DFT results

crystal; symmetry; system; method; remark; top zone-centre optical mode [1/cm]
trigonal CoPdNi4; P3m1; +1.2% axial strain in the [11-20] direction; EAM (force field); without LO-TO splitting; 305